Computed values

We ran ωB97M-V/C-PCM//B3LYP-D4 on the aqueous cleavage of the Si-O bond of Si(OSiH3)(OH)2-OSiH3 (a cluster model of SiO2) by HO2⁻ (keeping its O-O bond) (3 further explicit waters, etchant at 1 mol/L, associative path) (remark: this method missed its lab check) and found that its Gibbs free energy barrier at 25 °C (largest rise from the reactants or any preceding minimum) is 60.1 kJ mol⁻¹ and its log10 of the Eyring rate constant per bond (s⁻¹) at 25 °C and 1 M etchant is 2.3.
We ran r2SCAN-D4/SMD//B3LYP-D4 on Sn–O bond cleavage in Sn(CH₃)(OH)₂-OSn(OH)₂CH₃ (tin-oxo photoresist cluster model) by HF in aqueous solution (extra explicit H2O: 3, etchant: 1 mol/L, path: alternative to lowest found, mechanism: metal binds incoming group first) (remark: this method missed its lab check; rough, as a constrained structure stands in for a saddle; the metal has fewer neighbors than in many solids, so may react far more easily than its film; the metal may hold too few waters; ωB97M-V's barriers on metals are below measured ones; forms with a further bridge, which can be much lower, were left out) and found that its Gibbs free energy barrier at 25 °C (largest rise from the reactants or any preceding minimum) is 50.9 kJ mol⁻¹.
We ran r2SCAN-D4/SMD//B3LYP-D4 on the hydrolysis of the Si–C bond in Si(OH)₃-CH(SiH₃)₂ (a cluster model of SiC or SiCO) by water in aqueous solution (direct mechanism in pure water, no adduct, 3 extra explicit H2O, alternative to the lowest-energy path found) (remark: this method missed its lab check) and found that its Gibbs free energy barrier at 25 °C (largest rise from the reactants or any preceding minimum) is 137.3 kJ mol⁻¹.
When the aqueous cleavage of the Si-N bond of SiF3-NHSiH3 (a cluster model of silicon nitride) by water (helped by acetic acid) (3 further explicit waters, etchant at 1 mol/L, associative path) is calculated with ωB97M-V/C-PCM//B3LYP-D4 (remark: this method missed its lab check; ωB97M-V's Si-N barriers are far below those from measured etch rates), the Gibbs free energy barrier at 25 °C (largest rise from the reactants or any preceding minimum) is 39.5 kJ mol⁻¹ and the log10 of the Eyring rate constant per bond (s⁻¹) at 25 °C and 1 M etchant is 5.9.
When Zr–O bond cleavage by HCl in the zirconium silicate cluster model Zr(OH)₃-OSi(OH)₃ in aqueous solution (3 extra explicit H2O, [preassociated etchant] = 1 M, via initial coordination of the entering group to the metal) is calculated with LC-ωPBE-D3(BJ)/SMD//B3LYP-D4 (remark: this method missed its lab check; the vibrations don't confirm a saddle; the metal has fewer neighbors than in many solids, so may react far more easily than its film; the metal may hold too few waters; ωB97M-V's barriers on metals are below measured ones; forms with a further bridge, which can be much lower, were left out), the Gibbs free energy barrier at 25 °C (largest rise from the reactants or any preceding minimum) is 67.6 kJ mol⁻¹ and the log₁₀(k_TST/s⁻¹) per bond (25 °C, [preassociated etchant] = 1 M) is 0.9.
We ran PBE0-D3(BJ)/SMD//B3LYP-D4 on Zr–O bond cleavage in Zr(OH)₃-OZr(OH)₃ (a cluster model of ZrO₂) by H₂SO₄ in aqueous solution (microsolvated by 3 additional waters, etchant at 1 mol L⁻¹ with its components already associated, alternative to the lowest-energy path found, new group first adds to the metal) (remark: this method missed its lab check; the metal has fewer neighbors than in many solids, so may react far more easily than its film; the metal may hold too few waters; ωB97M-V's barriers on metals are below measured ones; forms with a further bridge, which can be much lower, were left out) and found that its Gibbs free energy barrier at 25 °C (largest rise from the reactants or any preceding minimum) is 48.8 kJ mol⁻¹.
When the HF₂⁻-induced splitting of the Si–Si linkage in SiH₂(SiH₃)-SiH₃ (a molecular model of silicon) in water with NH₄⁺ present (associative reaction path, 1 M etchant as a preformed complex, 3 added explicit waters) is calculated with ωB97M-V/C-PCM//B3LYP-D4 (remark: this method missed its lab check), the Gibbs free energy barrier at 25 °C (largest rise from the reactants or any preceding minimum) is 105.1 kJ mol⁻¹ and the log₁₀(k_TST/s⁻¹) per bond (25 °C, [preassociated etchant] = 1 M) is -5.6.
When the aqueous cleavage of the B-O bond of [B(OH)2F-OSiH3]⁻ (a cluster model of borosilicate glass) by acid hydrolysis with H3O⁺ (dissociative mechanism, 3 additional explicit waters, etchant concentration 1 mol/L) is calculated with PBE0-D3(BJ)/SMD//B3LYP-D4 (remark: this method missed its lab check), the Gibbs free energy barrier at 25 °C (largest rise from the reactants or any preceding minimum) is 35.6 kJ mol⁻¹ and the log10 of the Eyring rate constant per bond (s⁻¹) at 25 °C and 1 M etchant is 6.6.